DFT results

Within DFT (r2SCAN), beta-HgS is found to have a polycrystalline shear modulus in the Voigt-Reuss-Hill approximation of 14.66 GPa, a Young's modulus (Voigt–Reuss–Hill average) of 40.56 GPa, an elastic stiffness c11 of 68.36 GPa, an elastic stiffness c12 of 53.20 GPa, an elastic stiffness c44 of 22.74 GPa and a ν_VRH of 0.384. Experimentally, it has a C11 of 81.3 GPa (β, 300 K), a C12 of 62.2 GPa (cubic) and a C44 of 26.4 GPa (β, 300 K). luzonite AlGa3As4 (P-43m) was studied in MACE-MPA-0 (machine-learned potential), where its polycrystalline shear modulus in the Voigt-Reuss-Hill approximation equals 33.65 GPa, its Young's modulus (Voigt–Reuss–Hill average) equals 86.81 GPa, its elastic stiffness c11 equals 96.14 GPa, its elastic stiffness c12 equals 55.24 GPa, its elastic stiffness c44 equals 46.98 GPa and its ν_VRH equals 0.290.